Calculated properties

Compound, Symmetry, System, Functional, Result
CuRu11Ir15Co9, No. 157, -, DFT (PBEsol), electronic density of states near the Fermi level (within about 0.4 eV) 1.086 states/eV per atom; spin polarization near the Fermi level -0.97 %; largest local spin magnetic moment μ_spin 1.423 μ_B
Y5TiN6, No. 12, "(010)-oriented surface, 10.1 Å thick film", DFT (PBEsol), workfunction 2.68 eV